iron at the coincidence-lattice interface between the (001) faces of Mo and TiN, lowest-energy site, one solute atom per 0.79 nm², 8:9 surface unit cell match, twist angle 45°, TiN strain -0.7% and -0.7% by r2SCAN (remark: an idealized interface, with no sites tried inside the TiN) -> shortest Fe-Ti distance from the solute 2.37 Å, shortest Fe-Mo distance from the solute 2.58 Å, Bader charge of the Fe solute -0.57 e, Hirshfeld magnetic moment of the Fe solute 2.04 μB, Voronoi volume of the Fe solute 14.3 Å³